First-principles data

ScHf2ZrN4 (P4/mmm)
functional: DFT (PBEsol)
resistivity of a square wire of width 8 nm at 300 K: 17.1 μΩ·cm